Calculated properties

| Compound | Case | Method | Remark | Highest occupied molecular orbital (HOMO) energy with respect to the vacuum on the atom's side of the sheet [eV] | Absolute LUMO level on the vacuum scale, atom side [eV] |
|---|---|---|---|---|---|
| lone cesium atom on a free-standing one-layer 1T-HfSe2 membrane with one missing Se atom in the top face | where it lands from above, in a periodic sheet of 47 atoms | r2SCAN+rVV10 | - | -4.04 | -3.95 |
| one Sr atom on suspended single-layer 1H-MoSe2 with two vertically aligned Se vacancies, one per face | where it lands, in a periodic sheet of 79 atoms | r2SCAN+rVV10 | - | -4.30 | -3.56 |
| isolated Mg atom on substrate-free 1H-WSe2 single layer with two side-by-side through-thickness Se divacancies | where it lands, in a periodic sheet of 77 atoms | HSE06+rVV10 on r2SCAN+rVV10 geometries | - | -5.30 | -4.12 |
| one Ta atom on free-standing monolayer 1H-MoS2 with two S vacancies, one in each face and as close as they can be, at 6% biaxial tension | where it lands, in a periodic sheet of 79 atoms | r2SCAN+rVV10 | - | -5.59 | -5.09 |
| Mg adatom on free-standing 1H-MoTe2 monolayer with a Mo monovacancy | where it lands, in a periodic sheet of 62 atoms | r2SCAN+rVV10 | the spin state depends on the k-mesh | -5.03 | -4.90 |
| one Cs atom on suspended single-layer 1H-WS2 with a vacancy cluster of one W plus three nearest-neighbour S atoms, cut from the top face | where it lands from above, in a periodic sheet of 77 atoms | r2SCAN+rVV10 | - | -4.33 | -3.99 |
| one Hf adatom on free-standing monolayer h-BN with a four-atom hole (one N and its three neighbours) whose 6 rim atoms are replaced by O | where it lands, in a periodic sheet of 68 atoms | r2SCAN+rVV10 | - | -2.67 | -1.30 |